According to DFT (r2SCAN), the (11-20) surface of hexagonal RbLuO2 (P6_3/mmc) (6.8 Å thin film) has a γ_surf of 1.0 J/m^2.

According to SG4, the (10-10) surface of trigonal FrRb2Br3 (P-3m1) (17.1 Å thin film) (remark: doubtful: it includes the strain energy of another functional's geometry) has a γ_surf of 0.2 J/m^2.

According to DFT-LDA, the (110) surface of orthorhombic Ti2NbSn (Cmcm) (10.4 Å thin film) (remark: doubtful: it includes the strain energy of another functional's geometry) has a γ_surf of 1.9 J/m^2.

At the DFT (PBEsol) level, the (010) surface of α-HfSb2 (3.7 Å thin film) shows a γ_surf of 1.0 J/m^2.

At the DFT (r2SCAN) level, the (10-10) surface of trigonal La3BiSe2 (P-3m1) (11.4 Å thin film) shows a γ_surf of 1.0 J/m^2.

At the AM05 level, the (010) surface of orthorhombic SrPtZn (Pnma) (4.4 Å thin film) shows a γ_surf of 0.9 J/m^2.

According to DFT-LDA, the (010) surface of orthorhombic MgVO3 (Cmcm) (20.3 Å thin film) (remark: doubtful: it includes the strain energy of another functional's geometry) has a γ_surf of 0.9 J/m^2.

At the hybrid DFT (HSE06) level, the (10-10) surface of rhombohedral Sc4RhPd2Au (R-3m) (6.7 Å thin film) (remark: doubtful: it includes the strain energy of another functional's geometry) shows a γ_surf of 1.4 J/m^2.

At the SevenNet-0 (machine-learned potential) level, the (001) surface of tetragonal Ba4InO (I4_1/a) (4.5 Å thin film) shows a γ_surf of 0.2 J/m^2.

According to optB88-vdW, the (101) surface of tetragonal Mg2Sc2Ir4B (I4/mmm) (9.4 Å thin film) (remark: doubtful: it includes the strain energy of another functional's geometry) has a γ_surf of 1.6 J/m^2.

According to HSEsol, the (101) surface of tetragonal CaCl2 (P4_2/mnm) (13.9 Å thin film) (remark: doubtful: it includes the strain energy of another functional's geometry) has a γ_surf of 0.3 J/m^2.

At the MACE-MPA-0 (machine-learned potential) level, the (001) surface of monoclinic Ca2LaSbO6 (P2_1/c) (4.1 Å thin film) shows a γ_surf of 1.4 J/m^2.